monoclinic ZrO2 (space group P2_1/c, monoclinic), point defect As_Zr, total spin moment of 1 μB in the -2 charge state and 0 μB in the -3 charge state by DFT-r2SCAN (remark: one charge is never the lowest (negative U); the same atoms are lower as another defect; from an extrapolated curve; such barriers missed their lab check, and real ones can be far lower) → Marcus-theory energy barrier to electron capture, initial charge -2 0.19 eV
hexagonal La2O3 (space group P-3m1), C on O's site, net spin 1 μB at charge +3 and 2 μB at charge +2, in a metastable form at charge +2 by DFT-HSE06 (remark: one charge is never the lowest (negative U); a lower electronic state was found; the carrier changes its orbital on the way; such barriers missed their lab check, and real ones can be far lower) → Marcus-theory energy barrier to electron capture, initial charge +3 0.00 eV
Si, Sb_Si-Te_Si, total spin moment of 0 μB in the +1 charge state and 1 μB in the 0 charge state by HISS (remark: it has rearranged away from the named sites; depends on the cell's size; such barriers missed their lab check, and real ones can be far lower) → Marcus-theory energy barrier to electron capture, initial charge +1 0.01 eV
GaN, As_N-Va_N, spin state with total moment 0 μB for defect charge +1 and 1 μB for defect charge 0, metastable form of the defect at charge +1 by HISS (remark: such barriers missed their lab check, and real ones can be far lower) → Marcus-theory energy barrier to electron capture, initial charge +1 0.00 eV, classical hole capture barrier at charge 0 from the configuration coordinate diagram 1.93 eV, Marcus activation energy for hole capture by the defect in charge state 0 1.52 eV
rutile GeO2 (space group P42/mnm), W on Ge's site, net spin 1 μB at charge +1 and 2 μB at charge 0 by DFT-r2SCAN (remark: one charge would lose its carrier to a band; from an extrapolated curve; such barriers missed their lab check, and real ones can be far lower) → Marcus-theory energy barrier to electron capture, initial charge +1 0.24 eV, Marcus activation energy for hole capture by the defect in charge state 0 1.19 eV
monoclinic HfO2 (space group P2_1/c, monoclinic), Sn_Hf-H_i, spin state with total moment 1 μB for defect charge 0 and 0 μB for defect charge -1, metastable form of the defect at charge -1 by HISS (remark: one charge is never the lowest (negative U); the host also self-traps holes; such barriers missed their lab check, and real ones can be far lower) → Marcus activation energy for hole capture by the defect in charge state -1 2.28 eV
bixbyite In2O3 (space group Ia-3, cubic), C_O-H_i, spin state with total moment 0 μB for defect charge +3 and 1 μB for defect charge +2, metastable form of the defect at charge +3 by DD-r²SCAN (remark: it has rearranged away from the named sites; one charge is never the lowest (negative U); such barriers missed their lab check, and real ones can be far lower) → Marcus-theory energy barrier to electron capture, initial charge +3 0.05 eV
β-Ga2O3 (space group C2/m, monoclinic), point defect Pd_Ga, Ga sublattice position coordinated by 6 O atoms, mean separation 2.00 Å, total spin magnetization 0 μB (charge state +1), 1 μB (charge state 0) by HISS (remark: such barriers missed their lab check, and real ones can be far lower) → Marcus-theory energy barrier to electron capture, initial charge +1 0.29 eV
anatase TiO2 (space group I41/amd), Cr on Ti's site, net spin 2 μB at charge 0 and 3 μB at charge -1 by DFT-r2SCAN (remark: the carrier changes its orbital on the way; the host also self-traps holes; such barriers missed their lab check, and real ones can be far lower) → Marcus activation energy for hole capture by the defect in charge state -1 0.08 eV
low quartz (SiO2), As_Si-C_O, spin state with total moment 0 μB for defect charge -1 and 1 μB for defect charge -2, metastable form of the defect at charge -1 by HISS (remark: it has rearranged away from the named sites; one charge is never the lowest (negative U); the pair isn't bound at some charges; from an extrapolated curve; such barriers missed their lab check, and real ones can be far lower) → Marcus-theory energy barrier to electron capture, initial charge -1 0.28 eV, Marcus activation energy for hole capture by the defect in charge state -2 2.36 eV
InGaZnO4 (space group P2/m, monoclinic), W_In-O_i, cation-ordered model, 6-fold O-coordinated In site, mean neighbour distance 2.19 Å, spin moment 1 μB at charge +2 and 0 μB at charge +1, higher-energy local minimum at charge +1 by DFT-r2SCAN (remark: one charge is never the lowest (negative U); the carrier changes its orbital on the way; from an extrapolated curve; such barriers missed their lab check, and real ones can be far lower) → Marcus-theory energy barrier to electron capture, initial charge +2 0.04 eV, classical hole capture barrier at charge +1 from the configuration coordinate diagram 0.20 eV, Marcus activation energy for hole capture by the defect in charge state +1 0.19 eV
ZnO, point defect Pb_Zn, total spin moment of 0 μB in the +2 charge state and 1 μB in the +1 charge state by DD-r²SCAN (remark: such barriers missed their lab check, and real ones can be far lower) → Marcus-theory energy barrier to electron capture, initial charge +2 0.25 eV, classical hole capture barrier at charge +1 from the configuration coordinate diagram 0.07 eV, Marcus activation energy for hole capture by the defect in charge state +1 0.07 eV
GaAs, N_As-Va_As, total spin moment of 0 μB in the +3 charge state and 1 μB in the +2 charge state by DFT-HSE06 (remark: one charge is never the lowest (negative U); other motions may carry the capture; such barriers missed their lab check, and real ones can be far lower) → Marcus-theory energy barrier to electron capture, initial charge +3 0.28 eV
4H-SiC (space group P63mc), S on C's site next to interstitial C, on the quasi-cubic site of C, net spin 1 μB at charge +3 and 0 μB at charge +2, in a metastable form at charge +2 by DFT-r2SCAN (remark: the pair isn't bound at some charges; other motions may carry the capture; such barriers missed their lab check, and real ones can be far lower) → Marcus-theory energy barrier to electron capture, initial charge +3 0.81 eV
BN (space group F-43m), B on N's site, net spin 2 μB at charge 0 and 1 μB at charge -1 by DD-r²SCAN (remark: the spin is unsure; such barriers missed their lab check, and real ones can be far lower) → Marcus activation energy for hole capture by the defect in charge state -1 1.39 eV
wurtzite AlN (space group P63mc), As on N's site, net spin 1 μB at charge +1 and 0 μB at charge 0 by DD-r²SCAN (remark: such barriers missed their lab check, and real ones can be far lower) → Marcus activation energy for hole capture by the defect in charge state 0 0.22 eV
ordered Hf0.5Zr0.5O2 (space group Pc, monoclinic), point defect N_i, total spin moment of 0 μB in the -1 charge state and 1 μB in the -2 charge state by DFT-HSE06 (remark: one charge is never the lowest (negative U); the carrier changes its orbital on the way; from an extrapolated curve; such barriers missed their lab check, and real ones can be far lower) → Marcus-theory energy barrier to electron capture, initial charge -1 0.23 eV